Sr₃GaO in Pm3̄m; TPSS; theoretical energy band gap: 0.00 eV
TlScTe₂ in R3m; LDA (remark: without LO-TO splitting); top zone-centre optical mode: 243 cm-1